[PBE] ordered Mg₀.₅Zn₀.₅O(101̄0) surface [R3̄m, no. 166], 5.3 Å slab: ionisation energy = 4.8 eV
[PBEsol] GaSe (gallium monoselenide), two-dimensional structure: ionisation energy = 5.8 eV
[PBE0@PBE] HfGeO₄ (hafnium germanate) [Cmmm, no. 65], (100) facet, 12.9 Å slab: ionisation energy = 9.6 eV
[HSE06@PBE] Mg2ZnS3 [P-3m1], (11-20) surface, 7.3 Å film: ionisation energy = 6.0 eV
[LDA] SSeSn [P3m1, no. 156], two-dimensional structure, 4-layer-thick film (remark: doubtful): ionisation energy = 6.3 eV
[vdW-DF-cx] 2H-aluminum monophosphide(101̄0) surface, 16.8 Å slab: ionisation energy = 5.8 eV
[PBEsol] beta-copper tetraiodomercurate(101) surface, 11.1 Å slab: ionisation energy = 5.3 eV
[PBE] GeN₄Si₂(010) surface [P2₁/m, no. 11], 7.5 Å slab: ionisation energy = 5.8 eV
[PBE+D4] Si2N2O [Cmc21], (110) surface, 14.1 Å film: ionisation energy = 6.7 eV
[PBEsol] vacancy-ordered double perovskite Rb2SnBr6 [Fm-3m], (111) surface, 12.3 Å film: ionisation energy = 6.3 eV
[PW91] Sc₂O₃ (scandium sesquioxide) [R3m, no. 160], (112̄0) facet, 8.5 Å slab: ionisation energy = 5.1 eV
[PBE] CaCdF₄(112̄0) surface [R3̄m, no. 166], 7.6 Å slab: ionisation energy = 7.0 eV
[r2SCAN] Ge₄Se₃Sn₂Te₃(010) surface [Cm, no. 8], 12.5 Å slab: ionisation energy = 4.7 eV
[PBE+D4] MgZnSe2 [P3m1], (11-20) surface, 6.1 Å film: ionisation energy = 5.9 eV
[r2SCAN] MgPb₂SeTe₂(110) surface [I4mm, no. 107], 9.4 Å slab: ionisation energy = 4.7 eV
[PBEsol] ordered Hg₀.₄Zn₀.₆S, (112̄0)-cut slab, thickness ≈ 8 Å, indices referred to the ordered cell, Se substituted for the outermost S: ionisation energy = 5.8 eV